DFT results

When N on Se's site next to a vacancy of Se in 2H-WSe2 (P63/mmc) (2H polytype, at the measured lattice, charge +1, atom: W with 1 N at 1.95 Å and 4 Se at 2.50 to 2.51 Å, 1.9 Å from the defect) is calculated with r²SCAN ΔSCF (remark: such values missed their lab check, which had only other elements; less sure, as charge may have moved towards the hole), the W 4f binding energy shift with respect to the pristine bulk is 0.67 eV and the final-state contribution to the W 4f core-level shift relative to the perfect crystal is -0.06 eV.
We ran r²SCAN ΔSCF on C on S's site next to interstitial H in 2H-WS2 (P63/mmc) (2H polytype, at the measured lattice, charge -1, atom: W with 1 C at 2.11 Å and 5 S at 2.40 to 2.41 Å, 2.1 Å from the defect) (remark: such values missed their lab check, which had only other elements) and found that its W 4f binding energy shift with respect to the pristine bulk is -0.71 eV, its initial-state component of the tungsten 4f XPS chemical shift, referenced to the defect-free host is -0.75 eV and its final-state contribution to the W 4f core-level shift relative to the perfect crystal is 0.04 eV.